First-principles data

SrTiO₃ with the perovskite structure, C2/m film in (110) orientation, strained -0.5% along both in-plane directions by DFT-LDA (remark: not checked against measurements) => calculated energy gap 1.99 eV
clean (100)-oriented TiN surface, (cyclopentadienyl)tris(dimethylamido)hafnium adsorbed, lateral cell area: 1.16 nm² by optB88-vdW//r2SCAN+rVV10 (remark: not checked against measurements; crowded by its periodic images) => adsorption energy for molecular (undissociated) adsorption, negative if favourable -1.96 eV
subsurface interstitial O under the Ni-terminated δ-Ni2Si(100) surface, axes b < a < c, the most weakly bound atom of an adsorbed layer of 5.7 O atoms/nm² (3 per cell), with the others left on the surface, most stable site up to 2.15 Å deep by BEEF-vdW on rescaled rev-vdW-DF2 geometries (remark: the same calculation in rev-vdW-DF2 missed its lab check on pure metals; reference state: metastable, as a structure with a displaced host atom lies lower) => energy with respect to surface-adsorbed O 1.28 eV
one excess Ca atom in hydrogenated a-SiCN at 39 at.% H, for q = 0, averaged over cells with only the lowest-energy site of each counted by DD-PBE0 on r2SCAN geometries (remark: not checked against measurements; the glass is a bond-switching model) => solution energy relative to a free Ca atom -2.32 eV
electron-impact cracking of Rh(NH₂)(OAc)₂ gas to Rh(NH₂)(OAc)⁺ + OAc + 2e⁻ by ωB97M-V//ωB97X-D3(BJ) (remark: not checked against measurements) => thermodynamic threshold (T = 0 K) 11.16 eV
amorphous In-Ga-Zn-O (In:Ga:Zn = 5:1:3), O atom (neighbours Zn at 2.01 Å (which has 4 O), In at 2.13 Å (5 O), In at 2.15 Å (5 O), Zn at 2.16 Å (4 O); 2.31 Å from the defect) at an O vacancy (charge +2; the missing O was bonded to 2 In, 1 Ga and 1 Zn; nearest metals In at 2.3 Å, In at 2.3 Å, Zn at 2.5 Å, Ga at 2.9 Å and In at 3.3 Å) by r2SCAN meta-GGA (remark: such values missed their lab check; a learned potential made the glass; the structure isn't a minimum in HSE06; includes a lasting rearrangement of the glass; the sign means little, as η is near 1) => C_Q (e²qQ/h) of ¹⁷O -1.88 MHz, electric field gradient asymmetry parameter 0.93
Al on Ti's site in a stack of amorphous SiO2 between TiN(001) electrodes with 1.7 more O per nm², in the electrode's outer plane at interface 1, at a site bonded to 5 N, 8.6×10¹³ per cm² by DFT (PBEsol) (remark: one site in one model) => Bader charge on Al 2.44 e
gaseous Ir(CO)3, name: tricarbonyliridium by ωB97X-D3(BJ) => min. Ir-C distance (centre to ligand) 1.863 Å, longest center-to-ligand Ir–C distance 1.936 Å, smallest angle subtended at iridium by two bonded carbon atoms 98 degrees, θ_max(C–Ir–C) 164 degrees
amorphous SiO₂ with 4.1×10¹⁴ OH/cm², BCl3 adsorbed, lateral cell area: 1.45 nm² by transition-state theory on r2SCAN+rVV10 (remark: not checked against measurements; one patch of a glass that a learned potential made; the slab has a lower form) => Arrhenius activation energy of molecular desorption at 250 °C 0.78 eV, log10 of the desorption prefactor of the molecularly adsorbed species in s⁻¹ at 250 °C 17.3, base-10 logarithm of the rate constant for desorption of the intact molecule in s⁻¹ at 150 °C 8.0, base-10 logarithm of the rate constant for desorption of the intact molecule in s⁻¹ at 250 °C 9.8, base-10 logarithm of the rate constant for desorption of the intact molecule in s⁻¹ at 350 °C 11.0, base-10 logarithm of the rate constant for desorption of the intact molecule in s⁻¹ at 450 °C 11.8
a-InGaZnO₄ obtained at a quenching rate of 270 K ps⁻¹, Zn atom (bonded to 4 O; 4.00 Å from the defect) at interstitial H (charge -1; as H on metal; nearest metals Ga at 1.6 Å, Zn at 2.3 Å, Zn at 2.5 Å, In at 3.1 Å and Ga at 3.1 Å) by r2SCAN meta-GGA (remark: not checked against measurements; a learned potential made the glass; usually not the lowest form at this charge; without the cell's charged background, about 0.2 eV higher per unit of positive charge; with the core hole its sign may differ) => initial-state Zn 1s binding energy relative to the average for zinc in the defect-free film 0.09 eV, initial-state Zn 1s core-level binding energy shift relative to the same atom in the defect-free structure -0.18 eV
amorphous Ga-Zn oxide (Ga:Zn = 1:5), O atom (bonded to 2 Ga and 2 Zn at 1.90 to 2.15 Å), defect-free, quenched sample 1 by LAK on r2SCAN geometries (remark: such values missed their lab check; a learned potential made the glass; the sign means little, as η is near 1) => C_Q (e²qQ/h) of ¹⁷O 2.64 MHz
iridium in No. 225, interstitial helium at an intrinsic stacking fault on the (111) plane by PBEsol on r2SCAN geometries (remark: not checked against measurements) => E_seg at the most favorable fault site, negative for attraction to the fault -0.239 eV
ZB gallium(III) arsenide, migration of the B interstitial, path: the lowest for long-range travel, charge -1 by DFT (PBEsol) (remark: a rival form or path lies close; the same calculation in r2SCAN missed its lab check) => migration volume ΔVm = ∂Em/∂P 2.6 Å³, lowest slope of migration energy vs. tensile biaxial strain in the (001) plane among hop orientations -33 meV/%, biaxial strain sensitivity of the activation energy for migration, (001) plane, tension positive, signed maximum over orientations 24 meV/%, lowest (signed) strain coefficient of the migration energy among orientations, under uniaxial tension along [110] -25 meV/%, upper limit over orientations of the slope of hopping barrier versus tensile strain, uniaxial loading along [110] 13 meV/%
clean Ge(001)-2×1, reaction SiH3CH3(g) → SiH2CH3* + H* (dissociative adsorption; SiH2CH3 goes to the Ga atom and H to the Ge atom) at the two atoms of one dimer (bare Ge and bare Ga), 2.56 nm² cell by r2SCAN+rVV10 (remark: this method missed its lab check on barriers; one fragment hasn't reached its own site) => activation barrier from the adsorbed state 0.73 eV, saddle-point energy relative to the separated reactants 0.25 eV, max(Ej − Ei) over all states i and later states j of the reaction path 0.73 eV
monolayer MoS2, with one top S in 16 missing, etch step NF3(g) → F (on 2 Mo) + NF2 (near the surface, with no covalent bond to it) (NF3 breaking its N-F bond), 1.40 nm² cell by transition-state theory on RPBE//r2SCAN+rVV10 (remark: not checked against measurements; the path was followed in a higher electronic state) => log10(r/s⁻¹) for barrier crossing per vacant site from the gas at 1 Torr and 25 °C -7.5, log10(r/s⁻¹) for barrier crossing per vacant site from the gas at 1 Torr and 250 °C -3.1, log10(r/s⁻¹) for barrier crossing per vacant site from the gas at 1 Torr and 600 °C -0.5
H-loss channel giving CHFCHCH₂⁻ in DEA to gaseous CH₂FCH=CH₂, parent molecule: 3-fluoropropene by B2GP-PLYP-D3(BJ)//ωB97X-D3(BJ) (remark: not checked against measurements) => thermodynamic threshold (T = 0 K) 3.00 eV
one Zn dopant at a first-layer Rh lattice site of the Rh(111) slab by r2SCAN+rVV10 on rescaled rev-vdW-DF2 geometries (remark: the same calculation in rev-vdW-DF2 missed its lab check on pure metals; the slab may have a lower magnetic state) => E_sub (Zn replacing Rh, solid Zn and Rh as references) -1.06 eV, segregation energy E_seg with respect to the same type of site at a depth of 4.3 Å (negative if this site is favoured) -0.72 eV
decomposition CHC* → C2* + H* over Si-terminated PtSi(011), indexed with b < a < c by rev-vdW-DF2 => length of the breaking C-H bond in the transition state 1.63 Å, abs(ν_imag) at the TS, rigid slab 903 cm-1, net Bader charge of the adsorbate at the transition state -1.46 e, zero-point energy correction to the forward activation energy -0.15 eV
one Al atom adsorbed on a freestanding 1H-MoS₂ monolayer bearing one upper-surface V_S, at 6% biaxial tension by HSE06+rVV10 on r2SCAN+rVV10 geometries (remark: not checked against measurements; from below, a trap on the path costs more to leave; assumes that the spin changes freely) => crossing barrier from the upper face to the lower face, with the landed adatom as initial state 1.47 eV, ΔE‡ for upward passage through the sheet, relative to the landing site on the lower face 0.45 eV
formation of O* and Si* from SiO* on a γ-TiAl(110) slab terminated by its Al layer by rev-vdW-DF2 (remark: this method missed its lab check; the saddle has no imaginary mode on a rigid slab) => activation energy from the adsorbed reactant 0.05 eV, apparent activation barrier, referenced to the gas-phase reactant -2.97 eV
gas-phase dissociative ionization e⁻ + AlPhCl → AlPh + Cl⁺ + 2 e⁻ by r2SCAN-D4//ωB97X-D3(BJ) (remark: not checked against measurements) => thermodynamic threshold (T = 0 K) 16.97 eV
Y₂Ni₃Si₅ in No. 72, r2SCAN cell and atomic positions, with b > a > c by LAK + Boltzmann transport with a constant mean free path (remark: not checked against measurements) => three-axis average of the transverse orbital MR at a field-mean free path product of 100 T nm 4.3 %, three-axis average of the transverse orbital MR at a field-mean free path product of 1000 T nm 92 %, orbital magnetoresistance with field parallel to current (average of three axes, B times mean free path = 100 T nm) 2.0 %, orbital magnetoresistance with field parallel to current (average of three axes, B times mean free path = 1000 T nm) 34 %
bilayer of H-WSTe (Te-W-S from the bottom) on WSe2 sliding from AbA BcB to AbA CaC stacking, stacking listed bottom to top, anions in uppercase, layers strained to a common in-plane lattice constant by HSE06-D3(BJ) on r2SCAN+rVV10 geometries (remark: not checked against measurements) => change in the vacuum-to-vacuum electric potential difference, top minus bottom 63.5 mV, switchable vertical polarization in 2D (half the absolute difference in areal dipole density between the two states) 0.281 pC/m
the gas-phase reaction Co(acac)2 + HF → CoF(acac) + Hacac, acac: acetylacetonato by PBE0-D3(BJ) => absolute value of the TS imaginary frequency 119 cm-1, F-H distance of the breaking bond at the TS 1.051 Å, Co-O distance of the breaking bond at the TS 2.553 Å, internuclear distance of the partially formed O-H bond in the activated complex 1.290 Å, internuclear distance of the partially formed Co-F bond in the activated complex 2.038 Å